Calculated properties

We ran r2SCAN50 on MgCd4BeS3Te3 (Cm) and found that its theoretical VBM–CBM gap is 4.14 eV.
When a (100) slab of SeTi2 (C2/m) (d_slab = 13.7 Å) is calculated with SevenNet-0 (machine-learned potential), the surface energy σ is 0.76 J/m2.
We ran BEEF-vdW on a (110) slab of NiZn13 (C2/m) (d_slab = 12.0 Å) and found that its work function is 4.63 eV.
We ran r2SCAN on a neutral Ru-on-Zr antisite in Ru2ScZr (Fm-3m) (32-atom host supercell) and found that its mean outward relaxation of the nearest neighbours around the defect is -0.062 Å and its max. displacement of host atoms is 0.062 Å.